When the (11-20) surface of LiAgC2 (P-6m2) (7.5 Å film) is calculated with HSE06 hybrid DFT, the calculated bandgap is 2.17 eV.
When D022-TiNi3 is calculated with r2SCAN meta-GGA, the calculated bandgap is 0.00 eV.
When the TiMnO4(100) surface (I-4m2, No. 119) (5.6 Å film) is calculated with r2SCAN meta-GGA, the calculated bandgap is 0.53 eV.
We ran SCAN on the NaIrS2(10-10) surface (P-3m1, No. 164) (9.4 Å film) and found that its calculated bandgap is 0.25 eV.
We ran optB86b-vdW on NbNiCuAl (F-43m) and found that its calculated bandgap is 0.00 eV.
We ran DFT-LDA on Mg3La3Pt2Pd (P-62m, No. 189) and found that its calculated bandgap is 0.00 eV.
When the LaCuIn(10-10) surface (P-62m, No. 189) (6.4 Å film) is calculated with HSE06 hybrid DFT, the calculated bandgap is 0.00 eV.
When the BaLa2Zn3(110) surface (P4/mmm, No. 123) (8.0 Å film) is calculated with HSE06 hybrid DFT, the calculated bandgap is 0.00 eV.